Calculated properties

formula	case	theory	remark	result
tetragonal P42/nmc Hf0.5Zr0.5O2 co-doped with Y on 12.5% of cation sites and F on 6.25% of anion sites	zero stress, one Hf14Zr14Y4O60F4 special quasirandom structure (SQS)	HSE06 on r2SCAN+rVV10 geometries	not checked against measurements	calculated band gap Eg (counting any defect levels) 5.87 eV
clean (-111) surface of monoclinic HfO2	one impact of a neutral 50 eV Ar atom, 75° off-normal incidence, trajectory 1.67 Å from Hf 0.9 Å beneath the top and 1.94 Å from O 0.4 Å beneath the top, 0 K substrate	r2SCAN molecular dynamics	one trajectory, not a mean	maximum depth d_max of Ar below the topmost host atom (negative above it) -0.91 angstrom; closest-approach distance r_min of the projectile to any hafnium atom 1.95 angstrom; closest-approach distance r_min of the projectile to any oxygen atom 2.09 angstrom; maximum recoil energy Er,max of O slab atoms 0.70 eV; maximum recoil energy Er,max of Hf slab atoms 0.63 eV